Computed values

We ran r²SCAN on phosphorus trapped by the nitrogen vacancy in TiN (No. 225) (P next to 6 Ti) and found that its minimum P-Ti distance is 2.28 angstrom and its off-center displacement of P from the vacancy at the nearest ideal N site is 0.00 angstrom.